DFT results

1. CoGeN2 in P6_3/mmc: HSE06 hybrid DFT (remark: without LO-TO splitting) top optical phonon 755 cm-1
2. BaSrSn2N4 in I-4, uniaxial [110] strain of -1%: r2SCAN+rVV10 energy relative to the unstrained cell 0.201 meV/atom, uniaxial stress, positive in tension -0.363 GPa
3. SrZn2AlGe in I4mm: r2SCAN meta-GGA volume 20 Å³/atom
4. MoOBr2I2 in C2/m: vdW-DF-cx bulk modulus 28 GPa
5. Zn2InGa3O8 in R-3m: DFT-LDA (remark: doubtful) hole mass (harmonic mean over directions) 2.564 m_e
6. CrAsSiO in P4/nmm: CHGNet 0.3.0 (machine-learned potential) (remark: doubtful: it relaxed to a cell whose proportions differ from the given one's by over 8%; without LO-TO splitting) top optical phonon 489 cm-1
7. Na3VO4 in I-42m: LDA+U static permittivity 5
8. Sc3S4 in I4/mmm, under biaxial strain of +0.8% in the (100) plane: r2SCAN meta-GGA volume 20 Å³/atom
9. GaAlBiSb in Cc, shear strain of +3% between the [001] and [010] directions: PET-OMat-S (machine-learned potential) (remark: without LO-TO splitting) top optical phonon 296 cm-1
10. Cd2HgZnSe3S in Pmm2: r2SCAN meta-GGA (remark: doubtful) hole mass (harmonic mean over directions) 0.217 m_e
11. Hg4SSe2Te in P3m1: PET-OMat-S (machine-learned potential) volume 31 Å³/atom
12. Hg4MgSe4Te in Imm2: r2SCAN meta-GGA (remark: without LO-TO splitting) top optical phonon 278 cm-1
13. CdHg6Se7 in R3m: Stillinger-Weber (force field) (remark: without LO-TO splitting) top optical phonon 248 cm-1
14. La8AgAuAl2 in I4/mmm: revTPSS (remark: doubtful: it includes the strain energy of another functional's geometry) energy of mixing from La4AgAl and La4AuAl in the P4/mmm structure -3.215 meV/atom
15. NaCdP in P6_3/mmc: r2SCAN+rVV10+SOC volume 22 Å³/atom
16. SrRu2S4O2 in C2, under biaxial strain of -2% in the (001) plane: MACE-MPA-0 (machine-learned potential) (remark: doubtful: it relaxed to a cell whose proportions differ from the given one's by over 8%) volume 19 Å³/atom